Computed values

## BiGdSr2O6 in P21/c, monoclinic
r²SCAN results
modulus of the Gd atomic spin moment with SO coupling: 6.81 μ_B

## BiCu3Ni4O12 in Im-3
r²SCAN+U results
modulus of the Ni atomic spin moment with SO coupling: 1.15 μ_B
net spin magnetic moment including spin–orbit interaction: 4.00 μB per formula unit

## NbAmRa2O6 in Fm-3m, cubic
r²SCAN results
modulus of the Am atomic spin moment with SO coupling: 5.07 μ_B
net spin magnetic moment including spin–orbit interaction: 5.82 μB per formula unit

## PuHg2F4 in C2/m, monoclinic
r²SCAN+U results
modulus of the Pu atomic spin moment with SO coupling: 3.75 μ_B
net spin magnetic moment including spin–orbit interaction: 4.37 μB per formula unit